Formula	Space group	Method	Energy of formation [eV per atom]
orthorhombic Ho3GaO6	Cmc21	r2SCAN	-3.5